1. a-InGaZnO₄ model prepared by cooling at 270 K/ps, Ga atom (neighbours O at 1.85, 1.91, 1.96 and 2.06 Å; H at 1.67 Å; nearest metal Zn at 3.05 Å; 1.67 Å from the defect) at interstitial H (charge -1; as H on metal; nearest metals Ga at 1.7 Å, In at 2.3 Å, Ga at 2.5 Å, Ga at 2.6 Å and Zn at 3.1 Å): DFT (r2SCAN) (remark: such values missed their lab check; a learned potential made the glass; usually not the lowest form at this charge; the sign means little, as η is near 1) quadrupole coupling C_Q of ⁷¹Ga 11.2 MHz, field-gradient asymmetry η 0.95